Simulation summary

Q: What does HSE06 give for the (001) facet of tetragonal CaPd4P2 (space group No. 136) (7.4 Å film) (remark: doubtful: it includes the strain energy of another functional's geometry)?
A: The surface energy per unit area is 1.31 J/m^2.

Q: What does r2SCAN give for the (100) facet of orthorhombic AgCu9 (space group No. 65) (7.3 Å film)?
A: The surface energy per unit area is 1.60 J/m^2.